First-principles data

Formula  Symmetry  System  Method  Remark  Equilibrium activation energy for diffusion by the Ir vacancy mechanism, relative to its most stable site (Ir-rich limit) [eV]  Equilibrium activation energy for diffusion by the Ir vacancy mechanism, relative to its most stable site (Si-rich limit) [eV]
iridium monosilicide (IrSi)  Pnma  Mn dissolved, rich limits from the elemental reference phases or the onset of spontaneous vacancy formation, neglecting secondary compound phases  PBEsol on r2SCAN geometries  the same calculation in r2SCAN missed its lab check  4.59  3.13